* Mn<sub>2</sub>VF<sub>8</sub> (space group I-42m, tetragonal): r2SCAN+U other spins edge below the valence band top 2.50 eV, other spins edge above the conduction band bottom 1.57 eV
* Ba2PtGa3 (space group Fmmm): r2SCAN plasma frequency 3.53 eV, rms Fermi velocity 4.84 ×10⁵ m/s, resistivity times mean free path 22.0 ×10⁻¹⁶ Ω m², lowest plasma frequency 1.61 eV, highest plasma frequency 4.27 eV, resistivity times mean free path along best axis 15.8 ×10⁻¹⁶ Ω m²
* Mn<sub>2</sub>VAl (space group P4/mmm, tetragonal): r2SCAN quadrupole coupling size (V) 1.88 MHz, highest NQR line (V) 0.402 MHz, field gradient Vzz (Al) -1.08 ×10²¹ V/m², field gradient's asymmetry (Al) 0.00, quadrupole coupling size (Al) 3.84 MHz, highest NQR line (Al) 1.15 MHz
* KPbCuBr<sub>5</sub> (space group C2/c, monoclinic): r2SCAN+U+rVV10 energy above hull 86 meV/atom, density 4.32 g/cm³, formation energy with spin-orbit coupling -0.951 eV/atom
* La<sub>2</sub>Pd<sub>6</sub>In (space group P-3m1, trigonal): r2SCAN nearest neighbours (Pd–In) 2.65 Å, nearest neighbours (La–Pd) 2.99 Å
* GdBi<sub>3</sub>O<sub>4</sub>Cl<sub>4</sub> (space group Pmm2, orthorhombic): r2SCAN+rVV10 energy above hull 0.0 meV/atom, cohesive energy 4.38 eV/atom, density 7.48 g/cm³, formation energy with spin-orbit coupling -1.885 eV/atom
* Sr<sub>2</sub>Zn<sub>2</sub>O<sub>2</sub>SeS (space group P3m1, trigonal): HSE06 calculated least direct gap 3.10 eV, calculated band gap with spin-orbit coupling 2.97 eV, calculated least direct gap with spin-orbit coupling 2.97 eV
* Sr<sub>4</sub>Zn<sub>2</sub>GaSi<sub>5</sub> (space group P-6m2, hexagonal): r2SCAN mean interband ε2 from 800 to 2500 nm 11
* Ag5Zn5Ga2 (space group C2/m): r2SCAN width of hyperbolic range 0.00 eV, mean interband ε2 from 800 to 2500 nm 57
* Rb<sub>3</sub>NaTh<sub>2</sub>Te<sub>6</sub> (space group C2/m, monoclinic): r2SCAN+rVV10 electrons per atom (filled shells, Rb 4p) 6.0, band centre from the valence band top (filled shells, Rb 4p) -10.98 eV, electrons per atom (filled shells, Th 6d) 2.4, electrons per atom (filled shells, Th 5f) 0.6, band centre from the valence band top (filled shells, Th 5f) -0.98 eV, electrons per atom (filled shells, Te 5s) 1.7
* CaCd<sub>4</sub>O<sub>5</sub> (space group I4/m, tetragonal): r2SCAN mean Bader basin volume (Ca) 11.1 Å³, mean Bader basin volume (Cd) 14.1 Å³, mean Bader basin volume (O) 12.8 Å³
* Pt6ZnAl (space group P4/mmm): r2SCAN energy of formation -0.54 eV/atom
* Sr<sub>2</sub>BiCmO<sub>6</sub> (space group P2<sub>1</sub>/c, monoclinic): r2SCAN electrons per atom (filled shells, Cm 5f) 7.1, band centre from the valence band top (filled shells, Cm 5f) -1.02 eV, electrons per atom (filled shells, O 2p) 5.0, band centre from the valence band top (filled shells, O 2p) -2.64 eV
* YNi<sub>4</sub>Sn<sub>2</sub> (space group I4/mcm, tetragonal): r2SCAN plasma frequency 3.64 eV, rms Fermi velocity 3.71 ×10⁵ m/s, resistivity times mean free path 14.3 ×10⁻¹⁶ Ω m², lowest plasma frequency 3.20 eV, highest plasma frequency 4.39 eV, resistivity times mean free path along best axis 10.3 ×10⁻¹⁶ Ω m²
* Sr3Pd3Ga (space group C2/m): r2SCAN states at the Fermi level per eV per atom of its element (Sr 4d) 0.35, states at the Fermi level per eV per atom of its element (Pd 4d) 0.14, states at the Fermi level per eV per atom of its element (Ga 4s) 0.060, states at the Fermi level per eV per atom of its element (Ga 4p) 0.68
* HfZrC (space group C2/m): r2SCAN field gradient Vzz (Hf) 3.21 ×10²¹ V/m², field gradient's asymmetry (Hf) 0.92, quadrupole coupling size (Hf) 262 MHz, highest NQR line (Hf) 50.9 MHz, field gradient Vzz (Zr) 2.35 ×10²¹ V/m², field gradient's asymmetry (Zr) 0.59
* Ba<sub>3</sub>Ga<sub>4</sub>Ge<sub>2</sub> (space group C2/m, monoclinic): r2SCAN resistivity times mean free path along worst axis 63.6 ×10⁻¹⁶ Ω m²
* Ag<sub>3</sub>BiF<sub>6</sub> (space group P2<sub>1</sub>/c, monoclinic): r2SCAN field gradient Vzz (Bi) 6.50 ×10²¹ V/m², field gradient's asymmetry (Bi) 0.50, quadrupole coupling size (Bi) 66.4 MHz, highest NQR line (Bi) 10.8 MHz
* ZrCuGeAs (space group P4/nmm, tetragonal): r2SCAN resistivity times mean free path along worst axis 34.0 ×10⁻¹⁶ Ω m²
* Mg<sub>2</sub>ZrCo<sub>9</sub> (space group R-3m, rhombohedral): r2SCAN density 7.12 g/cm³
* Tl<sub>5</sub>AsTe (space group P2<sub>1</sub>/m, monoclinic): r2SCAN+rVV10 nearest neighbours (Tl–As) 2.92 Å, nearest neighbours (Tl–Te) 3.16 Å
* MgNb<sub>3</sub>Fe<sub>8</sub> (space group R3m, rhombohedral): r2SCAN log moment slope with log volume 1.32, hydrostatic bulk modulus 148 GPa
* Y<sub>4</sub>AuC<sub>2</sub>Sb (space group P-6m2, hexagonal): r2SCAN permittivity at 633 nm (ε1) 8.2, permittivity at 633 nm (ε2) 14
* ScMn<sub>3</sub>C<sub>2</sub> (space group Amm2, orthorhombic): r2SCAN+SOC orbital moments (spins along c, Sc) -0.001 μB, orbital moments (spins along a, Sc) -0.002 μB